Calculations on aragonite-type PrBO3 with r²SCAN yield a mean atomic volume of 12.0 Å3/atom.

Calculations on Pd5Tl2Ge (space group Pbam, #55) with r²SCAN yield a magnetization M of 0.00 μB/atom.